formula; space group; case; method; result
tetragonal ordered LaGa₀.₈Al₀.₂(101) surface; P4/mmm; t_film = 10.9 Å; DFT (PBEsol); average DOS within approximately ±0.2 eV of the Fermi level 0.832 states/eV per atom
MgHfBi; -; slab cut parallel to the (100) plane, approximately 11 Å in thickness, {110}-oriented in the parent tetragonal frame, aluminum in place of the outermost magnesium; DFT (r2SCAN); average DOS within approximately ±0.2 eV of the Fermi level 0.429 states/eV per atom
cubic ScAu₂Zn; Fm-3m; -; HISS; "average DOS within approximately ±0.2 eV of the Fermi level 0.371 states/eV per atom; mean Fermi speed 9.487 10⁵ m/s"
cubic Nb₂CrMn(110) surface; Fm-3m; t_film = 4.3 Å; DFT (PBEsol); "average DOS within approximately ±0.2 eV of the Fermi level 1.191 states/eV per atom; spin polarization P close to the Fermi level -17.81 %; max. atomic spin moment ms 1.693 Bohr magnetons"